First-principles data

| crystal | space group | system | method | surface energy γ [J/m^2] |
|---|---|---|---|---|
| Hf₂Ta₂CN₃ | P-3m1 | (11-20)-oriented surface, 4.6 Å slab | PBEsol | 3.01 |